Calculated properties

Compound & System & Functional & Principal ¹³C hyperfine coupling constant of smallest magnitude [MHz] & Intermediate-magnitude principal value of the ¹³C hyperfine tensor [MHz] & Principal ¹³C hyperfine coupling constant of largest magnitude [MHz] & Core-polarization correction to the ¹³C Fermi-contact hyperfine coupling [MHz] \\
\hline
diamond (carbon) & defect pair of an O substitutional and a Be substitutional (OC–BeC), charge +1, spin 1/2, about Cs symmetry, nucleus: C with 4 C at 1.53 to 1.55 Å, 2.42 Å from the atom with the most spin & HSE06 hybrid DFT & 10.5 & 10.9 & 25.8 & -5.30 \\
3C-carborundum & substitutional Mn impurity at the Si site (MnSi), 3C polytype, charge -2, spin 5/2, about Td symmetry, nucleus: C with 4 Si at 1.87 to 1.90 Å, 4.78 Å from the atom with the most spin, mean of 12 alike & HSE06 hybrid DFT & 2.19 & 2.23 & 3.05 & -0.09 \\